DFT-r2SCAN gives rhombohedral BaCu2Ni (R3m) (-1% biaxial strain in the (0001) plane) a strain normal to the (0001) plane of 0.460 %.

PET-OMat-S (machine-learned potential) gives rhombohedral Co3IrTa2 (R-3m) a lowest optical phonon at the zone centre (negative if imaginary) of -74.80 cm⁻¹.